DFT results

DFT-LDA gives rock-salt aluminium phosphide (Fm-3m, cubic) a highest Γ-point phonon frequency of the simulation cell of 316.5 cm⁻¹.
DFT (r2SCAN) predicts that RbPbSbBr2Cl4 (C2, monoclinic) has a highest Γ-point phonon frequency of the simulation cell of 230.4 cm⁻¹ and a ΔH_mix relative to RbPbSbCl6 (P312) and RbPbSbBr6 (P312) of -1.892 meV/atom.
PET-MAD-S 1.6 (machine-learned potential) gives Pb2Cl5F (I4mm, tetragonal) a highest Γ-point phonon frequency of the simulation cell of 351.9 cm⁻¹.
HISS predicts that NiAlIn (F-43m, cubic) has a highest Γ-point phonon frequency of the simulation cell of 255.6 cm⁻¹ and a ΔH_mix relative to NiIn2 (Fm-3m) and NiAl2 (Fm-3m) of 65.57 meV/atom.
MACE-MPA-0 (machine-learned potential) predicts that D022 niobium trialuminide (I4/mmm, tetragonal) has a highest Γ-point phonon frequency of the simulation cell of 364.5 cm⁻¹.
DFT (PBEsol) predicts that Rb2PtSe2 (Immm, orthorhombic) has a highest Γ-point phonon frequency of the simulation cell of 218.3 cm⁻¹.
PET-OMAD-S (machine-learned potential) gives In4Bi3Sb (P-43m, cubic) a highest Γ-point phonon frequency of the simulation cell of 160.3 cm⁻¹ and a ΔH_mix relative to InSb (F-43m) and InBi (F-43m) of 3.291 meV/atom.
hybrid DFT (HSE06) predicts that Ba3Mg2CdO6 (C2, monoclinic) has a highest Γ-point phonon frequency of the simulation cell of 621.1 cm⁻¹ and a ΔH_mix relative to BaMgO2 (P3121) and BaCdO2 (P3121) of 2.356 meV/atom.
PBE0 gives Mo3WO12 (Cm) a highest Γ-point phonon frequency of the simulation cell of 1062 cm⁻¹.
DFT (r2SCAN) predicts that MgBeCu2F8 (P-1, triclinic) has a highest Γ-point phonon frequency of the simulation cell of 656.3 cm⁻¹ and a largest local spin magnetic moment μ_spin of 0.809 Bohr magnetons.
hybrid DFT (HSE06) predicts that CuAlSeS (Cc, monoclinic) has a highest Γ-point phonon frequency of the simulation cell of 432.2 cm⁻¹ and a ΔH_mix relative to CuAlSe2 (I-42d) and CuAlS2 (I-42d) of 5.730 meV/atom.
DFT (r2SCAN) gives SrAlGaB2O7 (R3, rhombohedral) a highest Γ-point phonon frequency of the simulation cell of 1286 cm⁻¹.